Computed values

crystal; symmetry; functional; calculated bandgap [eV]
Li9Al4As7; F-43m; HSE06; 0.96
MgAgF3; #167; HSE06; 4.26
KF3; #166; r2SCAN; 2.82
cesium hexachloroselenate (Cs2SeCl6); #225; HSE06; 3.28
Na2BiF6; P42/mnm; TASK; 0.46
tellurium chloride pentafluoride (TeClF5); #1; r2SCAN+D4; 3.86
Mn5Pt2Ga; I4/mmm; r2SCAN; 0.00
Ru3Nb2Ge2; #160; PBE; 0.11
Cs3As2Cl9; #164; HSE06; 3.20
RuY2Te2; #122; HSE06; 0.00
Cs2AlCrF6; Fm-3m; r2SCAN+U; 0.89
AuNa3O2; #72; r2SCAN; 1.78
BaLi2SiS4; #121; HSE06; 3.69
Sr3La2Al2O11; #139; r2SCAN; 3.21
ordered ZnI0.5Cl0.5; #156; r2SCAN+rVV10; 2.53
Sn2Cs2Se2S3; #146; r2SCAN+rVV10; 1.86